Task: estimate the CCSD(T)//PBE0-D3(BJ) result for the gas-phase reaction Ta(OEt)5 + H2S → Ta(OEt)4(SH) + EtOH (remark: not checked against measurements).
Answer: ΔrH(298 K) 24.6 kJ mol⁻¹

Q: What does r²SCAN+rVV10 give for polar orthorhombic (Pca21) HfO2 with N on 3.12% of the anion sites and compensating vacancies on 1.56% of the O sites (stress-free, Hf32O61N2 cell)?
A: The effective coordination number around Hf is 6.7, the mean Hf bond length is 2.131 Å, the effective coordination number around O is 3.4, the mean O bond length is 2.130 Å, the effective coordination number around N is 3.8 and the mean N bond length is 2.119 Å.

Q: What does r²SCAN+rVV10//rev-vdW-DF2 give for cyclo[CH(SiCl)CHCHCHCH]* ⟶ cyclo[CH(Si)CHCHCHCH]* + Cl* on Mo3Si(110) with Si termination (remark: not checked against measurements)?
A: The energy of reaction with all species adsorbed separately is 0.43 eV.

Q: What does DD-PBE0 on HSE06 geometries give for nickel in an interstitial position in m-HfO2 (charge +1, spin 1/2, about Ci symmetry, nucleus: Ni with 4 O at 1.98 to 1.99 Å and 2 Hf at 2.47 to 2.48 Å, part of the defect and with the most spin) (remark: not checked against measurements)?
A: The nuclear quadrupole coupling constant e²qQ/h of ⁶¹Ni is -16.8 MHz.

Q: What does B2GP-PLYP-D3(BJ)//ωB97X-D3(BJ) give for gaseous ZrCp2Cl⁻ (singlet, anion of: chlorobis(cyclopentadienyl)zirconium) (remark: a ground state's spin is unsure)?
A: The Eel(S = 1) − Eel(S = 0) is 0.18 eV.

Task: estimate the PBEsol + Boltzmann transport with a constant mean free path result for InRhCa (Pnma, orthorhombic) (r2SCAN-optimized geometry with lattice parameters b < a < c) (remark: not checked against measurements).
Answer: orbital magnetoresistance with the field perpendicular to the current (three-axis average, field × mean free path = 100 T nm) 3.1 %, orbital magnetoresistance with the field perpendicular to the current (three-axis average, field × mean free path = 1000 T nm) 57 %, orbital Δρ/ρ (B ∥ I, three-axis average, Bℓ = 100 T nm) 1.7 % and orbital Δρ/ρ (B ∥ I, three-axis average, Bℓ = 1000 T nm) 27 %

Q: What does r2SCAN give for an O atom (bonded to 3 In and 1 Zn; 3.35 Å from the defect) (the lower in shift of 2 such) at interstitial H (charge -1; as a hydroxyl; nearest metals Zn at 2.4 Å, Zn at 2.4 Å, Zn at 2.5 Å, In at 2.8 Å and In at 2.9 Å) in amorphous In-Ga-Zn oxide (In:Ga:Zn = 3:1:2) (remark: not checked against measurements; a learned potential made the glass; metals trap two of the electrons, and in HSE06 such forms are almost never as stable as charge +1; without the cell's charged background, about 0.2 eV higher per unit of positive charge; with the core hole its sign may differ)?
A: The O 1s binding energy shift in the initial-state approximation, relative to the O mean in the pristine film is -0.76 eV and the initial-state O 1s core-level shift (CLS) from the same atom's binding energy in the pristine structure is -0.25 eV.

Task: estimate the HSE06 on r²SCAN+rVV10 geometries result for Sn-substituted rutile TiO2 (3 Sn_Ti per 8-f.u. cell) (one quasi-random cell, stress-free, space group Imm2) (remark: not checked against measurements; functionals give different space groups).
Answer: calculated electronic band gap 3.57 eV

Task: estimate the rev-vdW-DF2 result for the band of the symmetric Ge-H stretch of GeH3 bonded to Ge (one mode per cell) at the reacting site after the step GeH4(g) → GeH3* + H* (at neighbouring atoms of two dimers in one row (bare Ge and bare Ge)) on clean Si(001)-2×1 (2.4 nm² cell) (remark: not checked against measurements; the product may have lower forms).
Answer: absolute IR intensity A per cell (E-field perpendicular to the surface) 26 km/mol

Q: What does HSE06-D3(BJ)//r²SCAN+rVV10 give for the reaction [C3H4F3S]* + MoCl5 → Cl* + [C3H4F3S]MoCl4 at a full inhibitor layer of CF3C2H4SH (bound by CF3C2H4SH + NH2* → C3H4SF3* + NH3; 3.4 per nm²), less one molecule per cell, on amorphous Si3N4 with 4.3×10¹⁴ cm⁻² NH2 and 4.3×10¹⁴ cm⁻² NH (slab cell with a surface area of 1.16 nm²) (remark: not checked against measurements; its edge-sharing tetrahedra may be unusually reactive; one patch of a glass that a learned potential made; the reference layer relaxed to a lower form; the slab has a lower form)?
A: The transition-state energy relative to the separated reactants is 0.02 eV, the reaction barrier from the adsorbed state is 1.18 eV, the reaction energy before product desorption, relative to the separated reactants is -1.27 eV and the overall reaction energy, separated reactants to separated products is -0.21 eV.

Task: estimate the r2SCAN result for an O atom (bonded to 2 In and 1 Ga; to 3 In and 1 Ga without the defect; 3.72 Å from the defect) at interstitial H (charge +1; as a hydroxyl; nearest metals In at 2.3 Å, Ga at 2.6 Å, In at 2.6 Å, In at 2.7 Å and Ga at 2.9 Å) in amorphous In-Ga-Zn oxide (In:Ga:Zn = 2:2:1) (remark: not checked against measurements; a learned potential made the glass; without the cell's charged background, about 0.2 eV higher per unit of positive charge; with the core hole its sign may differ).
Answer: O 1s binding energy shift in the initial-state approximation, relative to the O mean in the pristine film -0.64 eV and initial-state O 1s core-level shift (CLS) from the same atom's binding energy in the pristine structure -0.65 eV

Q: What does r2SCAN give for N-decorated O vacancy near the interface of amorphous SiO2 on amorphous InGaZnO4 (interface model 2) (1.3 angstroms inside the InGaZnO4 (amorphous) from interface 2) (remark: one site in one model; a lower structure may be missing; the passivant doesn't stay bonded at the defect; includes a wider rearrangement of the stack; an unsure charge correction; not checked against measurements)?
A: The binding energy of N relative to a free N atom (positive if bound), Fermi level at the VBM of amorphous InGaZnO4 is 3.27 eV.

Task: estimate the detailed balance with unit sticking on optB88-vdW//rev-vdW-DF2 result for I* on Si-terminated NbSi2(10-12) (* = surface-bound atom) (remark: the same calculation in rev-vdW-DF2 missed its lab check on binding energies).
Answer: log₁₀ of the desorption rate coefficient in s⁻¹ at 200 °C -15.0, log₁₀ of the desorption rate coefficient in s⁻¹ at 300 °C -9.9 and log₁₀ of the desorption rate coefficient in s⁻¹ at 400 °C -6.4

Q: What does rev-vdW-DF2 give for a single Sn_Ru defect on a site 0.8 Å under the stepped (10-15) surface of Ru?
A: The vertical position of Sn above the clean surface's outermost atoms is -0.16 Å, the shift of Sn from its lattice site is 0.67 Å, the distance between Sn and the closest Ru atom is 2.77 Å, the Bader charge on Sn is 0.40 e and the maximal displacement magnitude among host atoms is 0.07 Å.

Q: What does HSE06 give for w-Al0.75Sc0.25N:B with B at 12.5% of cation sites (σ = 0, single SQS configuration, Al30Sc12B6N48)?
A: The longitudinal acoustic velocity along c (open circuit) is 9.33 km s⁻¹.

Q: What does HSE06 give for Be17Zr2 (R-3m, rhombohedral) (cell and coordinates from the r²SCAN meta-GGA)?
A: The ballistic-limit conductance per cross-sectional area, current crossing the (0001) plane is 0.413 ×10¹⁵ S/m², the ballistic-limit conductance per cross-sectional area, current crossing the (10-10) plane is 0.405 ×10¹⁵ S/m², the ballistic-limit conductance per cross-sectional area, current crossing the (11-20) plane is 0.394 ×10¹⁵ S/m² and the ballistic-limit conductance per cross-sectional area, current crossing the (10-11) plane is 0.407 ×10¹⁵ S/m².